DFT results

1. zinc-blende CdSe (F-43m), (110) surface, 8.6 Å film: LDA surface energy 0.46 J/m2
2. GeMg$_{5}$ (R32, no. 155), (10$\bar{1}$0) surface plane, 6.3 Å thick film: GGA-PBEsol (remark: doubtful: it includes the strain energy of another functional's geometry) surface energy 0.76 J/m2
3. BiCoZr (F$\bar{4}$3m, no. 216), (110) surface plane, 6.6 Å thick film: r²SCAN surface energy 1.60 J/m2
4. WMoSi4 (P21/m), (010) surface, 9.0 Å film: SevenNet-l3i5 (machine-learned potential) surface energy 1.57 J/m2
5. PtSeTe (P3m1, no. 156), (11$\bar{2}$0) surface plane, 7.8 Å thick film: GGA-PBE surface energy 0.77 J/m2
6. CdHgSe$_{2}$ (Pmn2$_{1}$, no. 31), (100) surface plane, 11.0 Å thick film: Stillinger-Weber (force field) surface energy 0.66 J/m2
7. AlAs$_{3}$GaIn (P3m1, no. 156), (11$\bar{2}$0) surface plane, 8.2 Å thick film: GGA-PBEsol surface energy 0.62 J/m2
8. delafossite CuLaO$_{2}$, (11$\bar{2}$0) surface plane, 7.6 Å thick film: GGA-PBEsol surface energy 0.76 J/m2